Calculated properties

| compound | space group | functional | total-energy difference E − E_P41212 [meV/atom] |
|---|---|---|---|
| silica | I4₁/amd, No. 141 | SevenNet-0+D3(BJ) (machine-learned potential) | 170.1 |